| crystal | symmetry | functional | remark | heat of formation [eV per atom] |
|---|---|---|---|---|
| Mo2PtRh | Pmm2 | HSE06 | doubtful: it includes the strain energy of another functional's geometry | -0.3 |
| In2Ga2SSe3 | R3m | LDA | - | -0.5 |
| Cd4Te3Se | Amm2 | LDA | doubtful: it includes the strain energy of another functional's geometry | -0.3 |
| Y3Ga5O4 | C2 | r²SCAN+D3(BJ)-ATM | - | -1.7 |